An In_Ge center in germanium arsenide (P1̄) was studied in r2SCAN, against HSE06's band edges, where its indium acceptor ionization energy equals 0.43 eV and its depth of the defect's deepest level from the nearer band edge equals 0.43 eV.